DFT results

formula  symmetry  system  theory  defect formation energy [eV]
Ge5 Se6 Sn1  Pm  neutral vacant Ge site (site 3 of 3), 24-atom cell, from the pure elements  PET-MAD-S 1.6 (machine-learned potential)  0.10